Computed values

rhombohedral MgSiF6 (01-12) surface (R-3, #148); DFT-r2SCAN; E_surf: 0.51 J/m2